Simulation summary

We ran HSE06 on Ga3TiSn2N2 (P3m1) and found that its calculated energy band gap is 0.0 eV.
We ran HSE06 on Mo2CrRhN (P4/mmm) (remark: doubtful) and found that its calculated energy band gap is 0.0 eV.